DFT results

r2SCAN gives Al2MgB28 (Cm) a B–B nearest-neighbor distance of 1.70 Å, a shortest Al–B distance of 2.05 Å and a shortest Mg–B distance of 2.31 Å.
r2SCAN predicts that Ni8V2B (Immm) has a shortest Ni–B distance of 1.93 Å and a shortest V–Ni distance of 2.46 Å.